DFT results

Within HISS, the point defect Cl(S) (site 1 of 6) in NaNbS6 (Cc) (1/24 substitution) is found to have a calculated widest DOS gap near the Fermi level E_F of 2.131 eV, a calculated HOMO-LUMO energy gap ΔE_HL of 2.131 eV, a total magnetic moment per cell of 1 Bohr magnetons and a max. atomic spin moment m_s of 0.726 Bohr magnetons.
Within GGA-PBEsol, the point defect Hf(Sc)^{0} in Sc2HfB6 (P6/mmm) (27-atom supercell, elemental reference states) is found to have an energy of formation of -0.6 eV.
A (100) slab of Rb2ZnAsH (P21/m) (13.4 Å slab) was studied in GGA-PBEsol, where its electron affinity χ equals 0.9 eV.
Within rev-vdW-DF2, a neutral N vacancy (next to 2 Al, 2 In and 2 Sc) in Sc2InAlN4 (Cmmm) (48-atom cell, from the pure elements) (remark: doubtful: it includes the strain energy of another functional's geometry) is found to have an energy of formation of 2.4 eV.
CoPt2Ni4 (C2/m) was studied in EAM (force field), where its cell volume per atom equals 12 Å³/atom.
Within HSE06, a (0001) slab of Ti6Bi2N (P-3m1) (9.6 Å slab) is found to have a density of electronic states g(E) within roughly 0.2 eV on either side of the Fermi level of 0.631 states/eV per atom.
Within r²SCAN, a neutral Sc vacancy (site 2 of 2) in Sc3Ga2Al3P8 (Cmm2) (32-atom cell, from the pure elements) (remark: doubtful: the cell, or its vacuum, may be too small for this result) is found to have an energy of formation of 5.0 eV.
Within HSE06, UPtAl (P-62m) (remark: doubtful: it includes the strain energy of another functional's geometry) is found to have an E_f of -1.1 eV/atom.
RaI2Br2 (P1) was studied in SCAN+rVV10 (remark: doubtful: it includes the strain energy of another functional's geometry), where its E_f equals -1.6 eV/atom.
Sr4Ag (I4/m) was studied in r²SCAN, where its cell volume per atom equals 45 Å³/atom.
Zr3ZnP (Cmcm) was studied in GGA-PBEsol, where its calculated bandgap energy equals 0.0 eV.
Within r²SCAN, the point defect Ga(Ge) in Mg2AgGeTe4 (I-42m) (1/5 substitution) is found to have a density of electronic states g(E) within roughly 0.4 eV on either side of the Fermi level of 0.250 states/eV per atom.
Within GGA-PBEsol, the point defect In(Sn) (site 1 of 2) in TiPt12Sn3 (P4/mmm) (1/6 substitution) is found to have a substitution energy E_sub of -0.2 eV.
Within r²SCAN, the point defect V(Ni)^{0} in NiAuIn4 (P4/mmm) (24 atoms/cell) is found to have an average outward relaxation of the first-neighbor shell around the defect of 0.006 angstrom and a greatest distance moved by any host atom of 0.008 angstrom.
Within SCAN+rVV10, the (100) surface of TaWAu (P4/nmm) (8.2 Å film) is found to have an electron work function of 4.4 eV.
The (010) surface of LaBiO2Se (P21/m) (8.1 Å film) was studied in LDA, where its electron affinity χ equals 2.4 eV.
Within HSE06, the point defect Ga(Hg) in ordered Mg0.25Hg0.75Te (P-43m) (1/12 substitution) (remark: doubtful) is found to have a substitution energy E_sub of 0.2 eV.
Within r²SCAN, the (010) surface of Nb8Ir (Fmmm) (9.7 Å film) is found to have a density of electronic states g(E) within roughly 0.2 eV on either side of the Fermi level of 0.928 states/eV per atom.
The point defect v(V)^{0} in SrNi2V2O8 (R-3) (52 atoms/cell) was studied in GGA-PBEsol, where its total magnetic moment per cell equals 0.997 Bohr magnetons and its max. atomic spin moment m_s equals 1.279 Bohr magnetons.
A (010) slab of Ta3Nb2VC6 (C2/m) (14.0 Å slab) was studied in BEEF-vdW, where its electron work function equals 4.1 eV.
Mg substituting for In in InAl4P5 (Cm) (1 in 5) was studied in r2SCAN+SOC (remark: doubtful: it includes the strain energy of another functional's geometry), where its substitution energy E_sub equals 0.5 eV.
A (110) slab of Nb4N5 (I4/m) (4.8 Å slab) was studied in GGA-PBEsol, where its density of electronic states g(E) within roughly 0.2 eV on either side of the Fermi level equals 0.348 states/eV per atom.
Within r²SCAN, the point defect V(Ga)^{0} in Ca2Cu3Ga (P63/mmc) (36-atom supercell, elemental reference states) is found to have an energy of formation of 2.2 eV.
Within r²SCAN, a (110) slab of B2 ScAu (9.5 Å slab) (remark: doubtful: the cells may differ in a second way, such as a distortion that only some of them made, so their differences needn't come from the stated change) is found to have an average nearest-neighbor distance of 2.828 angstrom and a minimum interatomic distance of 2.803 angstrom.